Calculated properties

According to transition-state theory on PBEsol, a single Pd adatom at a B step (with a triangular microfacet) of Ru(0001) (remark: the same calculation in r2SCAN+rVV10 missed its lab check on barriers; the prefactor is assumed, and may be tenfold off) has a single-path rate of adatom descent at the step via atomic exchange at 25 °C of 2.5e-08 s⁻¹, a single-path rate of adatom descent at the step via atomic exchange at 100 °C of 0.00025 s⁻¹, a single-path rate of adatom descent at the step via atomic exchange at 250 °C of 9.1 s⁻¹ and a single-path rate of adatom descent at the step via atomic exchange at 400 °C of 3100 s⁻¹.